Computed values

According to r2SCAN, hexagonal Cd2Tl2Te3 in #194 has a magnetic moment per atom of 0.00 μB/atom.

According to optB86b-vdW, trigonal Rh4SbTe7 in #156 has a magnetic moment per atom of 0.00 μB/atom.

At the PBE level, tetragonal Cu6Sr2P5 in #139 shows a magnetic moment per atom of 0.00 μB/atom.

At the r2SCAN level, monoclinic Cu2Tl2O3 in #12 (remark: the magnetic order is undecided) shows a magnetic moment per atom of 0.13 μB/atom.

According to r2SCAN+U, Ac2NiTcO6 in P4/mbm has a magnetic moment per atom of 0.00 μB/atom.

At the r2SCAN+D4 level, hexagonal Hg3AsSe4Br in #186 shows a magnetic moment per atom of 0.00 μB/atom.

At the r2SCAN level, rhombohedral HgLi2O2 in #166 shows a magnetic moment per atom of 0.00 μB/atom.

According to r2SCAN, MoBeB in I41md has a magnetic moment per atom of 0.00 μB/atom.